Crystal, Case, Theory, Remark, Thermochemical threshold energy at 0 K [eV]
the gas-phase dissociative electron attachment e⁻ + CHClI2 → CClI2 + H⁻, -, r²SCAN-D4//ωB97X-D3(BJ), not checked against measurements, 2.96
gas-phase dissociative ionization e⁻ + Sb(SiMe3)3 → Sb(SiMe3)2⁺ + SiMe3 + 2 e⁻, -, ωB97M-V//ωB97X-D3(BJ), not checked against measurements; a ground state's spin is unsure, 9.91
gas-phase dissociative electron attachment e⁻ + InMeBr → InBr + CH3⁻, -, r²SCAN-D4//ωB97X-D3(BJ), not checked against measurements, 0.73
formation of the Mg(NH2)⁺/H⁻ ion pair in electron collisions with free MgH(NH2) molecules, -, PBE0-D3(BJ)//ωB97X-D3(BJ), not checked against measurements, 9.42
dissociative electron capture by gaseous AsHF2 to give AsF2 + H⁻, -, r²SCAN-D4//ωB97X-D3(BJ), not checked against measurements, 2.09
the gas-phase dissociative ionization e⁻ + SiF2I → SiFI⁺ + F + 2 e⁻, -, B2GP-PLYP-D3(BJ)//ωB97X-D3(BJ), not checked against measurements, 14.01
the gas-phase dissociative ionization e⁻ + PtF3 → PtF2⁺ + F + 2 e⁻, -, B2GP-PLYP-D3(BJ)//ωB97X-D3(BJ), not checked against measurements, 13.62
the gas-phase dissociative electron attachment e⁻ + Ru(NH2) → Ru + NH2⁻, -, CCSD(T)//ωB97X-D3(BJ), not checked against measurements; an atom's spin-orbit lowering may be too small, 1.92
the gas-phase dissociative electron attachment e⁻ + OtBu → tBu⁻ + O, parent molecule: tert-butoxyl radical, PBE0-D3(BJ)//ωB97X-D3(BJ), not checked against measurements, 4.10
the gas-phase dissociative ionization e⁻ + Hf(NMe2)3(OH) → Hf(NMe2)2(OH)⁺ + NMe2 + 2 e⁻, -, ωB97M-V//ωB97X-D3(BJ), not checked against measurements, 9.67
the gas-phase ion-pair formation e⁻ + RuO(OH) → RuO⁺ + OH⁻ + e⁻, -, ωB97M-V//ωB97X-D3(BJ), not checked against measurements; a ground state's spin is unsure, 10.50
gas-phase ion-pair formation e⁻ + FeCpCl(CO)2 → FeCp(CO)2⁺ + Cl⁻ + e⁻, -, B2GP-PLYP-D3(BJ)//ωB97X-D3(BJ), not checked against measurements, 6.78